Calculated properties

crystal; symmetry; case; method; substitution energy [eV]
Cu₂HgSiSe₂Te₂; C2; Sb_Te defect, 1 in 8; HSE06; 1.21